DFT results

We ran DFT-r2SCAN on GeMgN4SiSn in Cm, No. 8 (under biaxial strain of +1% in the (001) plane) and found that its strain energy is 1.846 meV per atom and its average in-plane stress (tensile positive) is 2.589 GPa.
When orthorhombic O4PV in Cmcm, No. 63 (uniaxial ε_[100] = -3.6%, ε⊥ = 0) is calculated with PET-OMat-S (machine-learned potential) (remark: not the ground state), the strain energy is 13.31 meV per atom and the σ (uniaxial, tension positive) is -10.86 GPa.
We ran revPBE+D3(BJ) on Se in P3_121, No. 152 (under biaxial strain of -1.5% in the (0001) plane) and found that its strain energy is 1.351 meV per atom and its average in-plane stress (tensile positive) is -0.698 GPa.
We ran DFT-PBEsol on B20 GeRu in P2_13, No. 198 (under biaxial strain of +1% in the (111) plane) and found that its strain energy is 3.404 meV per atom and its average in-plane stress (tensile positive) is 3.877 GPa.
We ran SevenNet-0 (machine-learned potential) on PPbSY in P4/mmm, No. 123 (under biaxial strain of +1.2% in the (001) plane) and found that its strain energy is 3.892 meV per atom and its average in-plane stress (tensile positive) is 2.062 GPa.
When CoMnNiPd in Pmm2, No. 25 (under biaxial strain of -3% in the (001) plane) is calculated with MACE-MPA-0 (machine-learned potential), the strain energy is 23.48 meV per atom and the average in-plane stress (tensile positive) is -9.602 GPa.
We ran DFT-PBEsol on BaBiSr in I4/mmm, No. 139 (under biaxial strain of +2% in the (001) plane) and found that its strain energy is 3.081 meV per atom and its average in-plane stress (tensile positive) is 0.598 GPa.
When BaHf2O6Sr in P4/mmm, No. 123 (biaxially strained by +3% in the (001) plane, cell otherwise fixed) is calculated with r²SCAN+rVV10, the strain energy is 31.79 meV per atom and the average in-plane stress (tensile positive) is 11.49 GPa.
We ran MACE-MPA-0 (machine-learned potential) on FeMnNi2 in C2/m, No. 12 (+2% [100] uniaxial strain) (remark: not the ground state) and found that its strain energy is 4.147 meV per atom and its σ (uniaxial, tension positive) is 5.715 GPa.
When In3GaTeSe3 in Cm (+2% uniaxial strain along [001], other dimensions held) is calculated with PBE+D3(BJ), the strain energy is 1.956 meV per atom and the σ (uniaxial, tension positive) is 1.253 GPa.
We ran Stillinger-Weber (force field) on SSeZn2 in P3m1, No. 156 (under biaxial strain of -1.6% in the (0001) plane) and found that its strain energy is 4.761 meV per atom and its average in-plane stress (tensile positive) is -2.328 GPa.
We ran SevenNet-l3i5 (machine-learned potential) on CoNiAu2Sn4 in C2/m (-3% biaxial strain in the (001) plane) and found that its strain energy is 10.71 meV per atom and its average in-plane stress (tensile positive) is -2.869 GPa.
We ran CHGNet 0.3.0 (machine-learned potential) on Al2NP in R3m, No. 160 (under biaxial strain of -1.5% in the (0001) plane) (remark: doubtful: it relaxed to a cell whose proportions differ from the given one's by over 8%) and found that its strain energy is 1.843 meV per atom and its average in-plane stress (tensile positive) is -1.776 GPa.
We ran rev-vdW-DF2 on a sheet of GeSb2Se2Te2 (+2.4% biaxial strain in its plane) and found that its strain energy is 7.938 meV per atom and its average in-plane stress σ2D (+ tensile, − compressive) is 2.448 N/m.
When Si5GeN8 in Pm (-3% biaxial strain in the (001) plane) is calculated with PET-MAD-S 1.6 (machine-learned potential), the strain energy is 28.29 meV per atom and the average in-plane stress (tensile positive) is -14.56 GPa.
When Ag2Br2INa in P3m1, No. 156 (biaxially strained by +3% in the (11-20) plane, cell otherwise fixed) is calculated with SevenNet-0 (machine-learned potential), the strain energy is 4.692 meV per atom and the average in-plane stress (tensile positive) is 0.708 GPa.
We ran DFT (LDA) on NiAs-type MoN in P63/mmc (+1.5% uniaxial strain along [0001]) (remark: doubtful) and found that its strain energy is 4.691 meV per atom.
When 21R-CSi in R3m, No. 160 (under biaxial strain of +0.8% in the (0001) plane) is calculated with Vashishta (force field), the strain energy is 1.832 meV per atom and the average in-plane stress (tensile positive) is 3.499 GPa.
We ran DFT-PBE on Cl2LiNaO8 in Amm2, No. 38 (under biaxial strain of -2.4% in the (100) plane) and found that its strain energy is 3.405 meV per atom and its average in-plane stress (tensile positive) is -1.301 GPa.
We ran DFT-PBE on an isolated sheet of BiCl4Li (+1.5% equibiaxial in-plane strain) and found that its strain energy is 1.419 meV per atom and its average in-plane stress σ2D (+ tensile, − compressive) is 0.320 N/m.
We ran MACE-MPA-0 (machine-learned potential) on fluorite-type CoSi2 in Fm-3m (+0.5% biaxial strain in the (001) plane) and found that its strain energy is 0.349 meV per atom and its average in-plane stress (tensile positive) is 0.831 GPa.
When wurtzite BAs in P63mc (+2.4% biaxial strain in the (0001) plane) is calculated with DFT-PBE, the strain energy is 16.99 meV per atom and the average in-plane stress (tensile positive) is 7.691 GPa.
When HfO4Ti in P-42_1m, No. 113 (under biaxial strain of +2.4% in the (001) plane) is calculated with DFT-PBEsol, the strain energy is 14.05 meV per atom and the average in-plane stress (tensile positive) is 7.899 GPa.
We ran rigid-ion Morse (force field) on cuprite (Cu2O) (-1.5% [111] uniaxial strain) and found that its strain energy is 0.532 meV per atom and its σ (uniaxial, tension positive) is -0.882 GPa.